| Formula | Symmetry | Functional | Volume [Å³ per atom] |
|---|---|---|---|
| CdHg$_2$Te$_3$ | #156 | Stillinger-Weber (force field) | 33.8 |
| CuPt-ordered GaInSb$_2$ | - | MACE-MPA-0 (machine-learned potential) | 33.0 |